First-principles data

crystal, space group, system, method, remark, result
Ag, -, "(10-10) film, about 10 Å thick, with Cu for the outermost Ag", PW91, -, DOS near EF (about ±0.2 eV) 0.289 states/eV per atom
Heusler AlMn2V, -, "(110) slab, 10.1 Å thin film", DFT (PBE), doubtful, DOS near EF (about ±0.2 eV) 0.867 states/eV per atom; spin polarization around the Fermi energy -39.83 %; maximum site-projected spin moment 2.448 μ_B
Sn2Zr, #70, "(010) slab, 7.3 Å thin film", DFT (PBE), -, DOS near EF (about ±0.2 eV) 0.529 states/eV per atom
GaMgN, #129, "(100) slab, 7.9 Å thin film", PBEsol+D3(BJ), -, DOS near EF (about ±0.2 eV) 0.184 states/eV per atom